Simulation summary

According to DFT (r2SCAN), an O atom (bonded to 3 In; 3.09 Å from the defect) at an O vacancy holding two H (charge +2; as one H on metal and a hydroxyl; the missing O was bonded to 3 In and 1 Zn; nearest metals Zn at 1.9 Å, In at 2.1 Å, In at 2.2 Å, In at 2.4 Å and In at 3.6 Å) in non-crystalline In–Ga–Zn oxide with [In]:[Ga]:[Zn] = 4:1:1 (remark: such values missed their lab check; a learned potential made the glass) has a ¹⁷O NMR quadrupolar coupling parameter C_Q of 4.91 MHz and a quadrupolar asymmetry of 0.56. According to LAK on r²SCAN geometries, an O atom (bonded to 1 Ga and 2 Zn; 2.82 Å from the defect) at an O vacancy holding one H (charge +1; as H on metal; the missing O was bonded to 3 In and 1 Zn; nearest metals Zn at 1.9 Å, In at 2.0 Å, In at 2.4 Å, In at 2.4 Å and Ga at 3.5 Å) in amorphous InGaZnO4 (remark: such values missed their lab check; a learned potential made the glass) has a ¹⁷O NMR quadrupolar coupling parameter C_Q of 5.20 MHz. According to LAK on r²SCAN geometries, an O atom (bonded to 3 In; 2.84 Å from the defect) at an O vacancy holding one H (charge +1; as H on metal; the missing O was bonded to 3 In and 1 Zn; nearest metals Zn at 1.9 Å, In at 2.2 Å, In at 2.4 Å, In at 2.6 Å and In at 3.5 Å) in non-crystalline In–Ga–Zn oxide with [In]:[Ga]:[Zn] = 2:1:1 (remark: such values missed their lab check; a learned potential made the glass) has a ¹⁷O NMR quadrupolar coupling parameter C_Q of 5.86 MHz. At the LAK on r²SCAN geometries level, an O atom (bonded to 3 In and 1 Ga; 3.45 Å from the defect) at an O vacancy (charge 0; the missing O was bonded to 1 In, 1 Ga and 2 Zn; nearest metals Zn at 1.5 Å, Ga at 1.7 Å, In at 1.9 Å, Zn at 2.6 Å and Zn at 3.6 Å) in non-crystalline In–Ga–Zn oxide with [In]:[Ga]:[Zn] = 2:1:2 (remark: such values missed their lab check; a learned potential made the glass) shows a ¹⁷O NMR quadrupolar coupling parameter C_Q of 1.98 MHz. At the HSE06 on r²SCAN geometries level, an O atom (bonded to 1 In and 2 Ga at 1.85 to 2.09 Å) in amorphous In-Ga-Zn oxide (In:Ga:Zn = 2:2:1) (defect-free, quenched sample 5) (remark: such values missed their lab check; a learned potential made the glass) shows a ¹⁷O NMR quadrupolar coupling parameter C_Q of 5.92 MHz. At the HSE06 on r²SCAN geometries level, an O atom (bonded to 1 Ga and 2 Zn; to 1 In, 1 Ga and 2 Zn without the defect; 3.22 Å from the defect) at an O vacancy (charge 0; the missing O was bonded to 3 In and 1 Zn; nearest metals In at 1.8 Å, Zn at 1.8 Å, In at 2.2 Å, In at 2.9 Å and Zn at 3.7 Å) in non-crystalline In–Ga–Zn oxide with [In]:[Ga]:[Zn] = 1:1:2 (remark: such values missed their lab check; a learned potential made the glass) shows a ¹⁷O NMR quadrupolar coupling parameter C_Q of 3.42 MHz. According to DFT (r2SCAN), an O atom (bonded to 3 In and 1 Zn; 3.98 Å from the defect) at an O vacancy (charge 0; the missing O was bonded to 2 In and 2 Zn; nearest metals Zn at 1.6 Å, In at 2.0 Å, Zn at 2.1 Å, In at 2.3 Å and Zn at 3.4 Å) in amorphous indium-zinc oxide (1:1 In:Zn) (remark: such values missed their lab check; a learned potential made the glass; it may ionize in a larger cell) has a ¹⁷O NMR quadrupolar coupling parameter C_Q of -2.34 MHz and a quadrupolar asymmetry of 0.25. At the DFT (r2SCAN) level, an O atom (bonded to 2 In and 2 Zn at 1.98 to 2.29 Å) in amorphous indium-zinc oxide (1:3 In:Zn) (quenched sample no. 1, free of defects) (remark: such values missed their lab check; a learned potential made the glass) shows a ¹⁷O NMR quadrupolar coupling parameter C_Q of 3.18 MHz and a quadrupolar asymmetry of 0.57. At the LAK on r²SCAN geometries level, an O atom (bonded to 1 In, 1 Ga and 1 Zn; to 1 In, 1 Ga and 2 Zn without the defect; 3.77 Å from the defect) at interstitial H (charge +1; as a hydroxyl; nearest metals Ga at 2.4 Å, Zn at 2.6 Å, In at 2.6 Å, Ga at 3.1 Å and Ga at 3.5 Å) in non-crystalline In–Ga–Zn oxide with [In]:[Ga]:[Zn] = 1:1:4 (remark: such values missed their lab check; a learned potential made the glass; the sign means little, as η is near 1) shows a ¹⁷O NMR quadrupolar coupling parameter C_Q of 3.04 MHz. At the HSE06 on r²SCAN geometries level, an O atom (bonded to 2 In and 1 Ga at 1.83 to 2.20 Å) in amorphous indium-gallium oxide (2:1 In:Ga) (quenched sample no. 1, free of defects) (remark: such values missed their lab check; a learned potential made the glass) shows a ¹⁷O NMR quadrupolar coupling parameter C_Q of 5.59 MHz. At the DFT (r2SCAN) level, an O atom (bonded to 1 In, 1 Ga and 1 Zn at 1.87 to 2.09 Å) in non-crystalline In–Ga–Zn oxide with [In]:[Ga]:[Zn] = 3:1:2 (quenched sample no. 5, free of defects) (remark: such values missed their lab check; a learned potential made the glass) shows a ¹⁷O NMR quadrupolar coupling parameter C_Q of 3.79 MHz and a quadrupolar asymmetry of 0.34. According to HSE06 on r²SCAN geometries, an O atom (bonded to 4 In at 2.20 to 2.40 Å) in non-crystalline In–Ga–Zn oxide with [In]:[Ga]:[Zn] = 4:2:3 (quenched sample no. 3, free of defects) (remark: such values missed their lab check; a learned potential made the glass) has a ¹⁷O NMR quadrupolar coupling parameter C_Q of -2.64 MHz. According to DFT (r2SCAN), an O atom (bonded to 1 In, 1 Ga and 1 Zn; 3.68 Å from the defect) at interstitial H (charge -1; as a hydroxyl; nearest metals Ga at 2.6 Å, In at 2.7 Å, In at 2.8 Å, In at 2.9 Å and Zn at 2.9 Å) in non-crystalline In–Ga–Zn oxide with [In]:[Ga]:[Zn] = 1:4:1 (remark: such values missed their lab check; a learned potential made the glass; metals trap two of the electrons, and in HSE06 such forms are almost never as stable as charge +1; includes a lasting rearrangement of the glass) has a ¹⁷O NMR quadrupolar coupling parameter C_Q of 5.39 MHz and a quadrupolar asymmetry of 0.68. At the LAK on r²SCAN geometries level, an O atom (bonded to 3 In and 1 Ga; 3.89 Å from the defect) at an O vacancy holding two H (charge 0; as two H on metals; the missing O was bonded to 2 In and 2 Zn; nearest metals Zn at 1.9 Å, In at 2.2 Å, Zn at 2.5 Å, In at 2.5 Å and Zn at 3.0 Å) in non-crystalline In–Ga–Zn oxide with [In]:[Ga]:[Zn] = 3:1:1 (remark: such values missed their lab check; a learned potential made the glass) shows a ¹⁷O NMR quadrupolar coupling parameter C_Q of -3.26 MHz. According to LAK on r²SCAN geometries, an O atom (bonded to 1 In and 2 Ga; 2.65 Å from the defect) at an O vacancy holding one H (charge -1; as H on metal; the missing O was bonded to 1 In and 3 Ga; nearest metals Ga at 1.5 Å, Ga at 2.1 Å, Ga at 2.1 Å, In at 2.3 Å and In at 3.5 Å) in amorphous indium-gallium oxide (1:5 In:Ga) (remark: such values missed their lab check; a learned potential made the glass; metals trap two of the electrons, and in HSE06 such forms are almost never as stable as charge +1) has a ¹⁷O NMR quadrupolar coupling parameter C_Q of 5.35 MHz. At the DFT (r2SCAN) level, an O atom (bonded to 4 In; 3.10 Å from the defect) at an O vacancy (charge 0; the missing O was bonded to 4 In; nearest metals In at 1.6 Å, In at 1.8 Å, In at 2.4 Å, In at 2.5 Å and In at 3.7 Å) in amorphous In2O3 (a-In2O3) (remark: such values missed their lab check; a learned potential made the glass) shows a ¹⁷O NMR quadrupolar coupling parameter C_Q of -2.35 MHz and a quadrupolar asymmetry of 0.41.